Computed values

- C_O + H near the interface of amorphous SiO2 on amorphous InGaZnO4, z = 6.7 Å into amorphous InGaZnO4, with z = 0 at interface 2: r2SCAN (remark: one site in one model; shallow levels aren't counted; the passivant doesn't stay bonded at the defect; a nearby site is lower; a lower state of another sort isn't counted; includes a wider rearrangement of the stack; its depth differs with its charge) equilibrium charge state over the entire bandgap of amorphous InGaZnO4 7 e